Simulation summary

Calculations on Sr₅NiPt₂Zn₂ (0 4 1) (space group Cmcm) (spin-unpolarized) with DFT-r2SCAN yield an E_surf of 0.47 J/m^2.
With DFT-r2SCAN, we obtain for BaPbHf₂O₆ (022̄1) (space group R3) an E_surf of 1.28 J/m^2.
With r2SCAN+rVV10, we obtain for ZnGa₂SnN₄ (1 0 0) (space group Pmn2₁) an E_surf of 1.99 J/m^2.
Calculations on ZnIn₁₆Al₁₄SiP₃₂ (1 1 0) (space group P1) with r2SCAN+rVV10 yield an E_surf of 1.00 J/m^2.
Calculations on Cs₂Rb₂PdTe₂Cl₂ (0 1 0) (space group Cmcm) with r2SCAN+rVV10 yield an E_surf of 0.43 J/m^2.
Calculations on Mg₂Ti₅ReN₈ (0 0 1) (space group Immm) with DFT-r2SCAN yield an E_surf of 1.33 J/m^2.
With DFT-r2SCAN, we obtain for ZrCoGa₂ (1 0 1) (space group I4mm) an E_surf of 1.87 J/m^2.
Calculations on the (0001) surface of Pb2Sc7N6 (space group P63/mmc) with r2SCAN+rVV10 yield an E_surf of 0.48 J/m^2.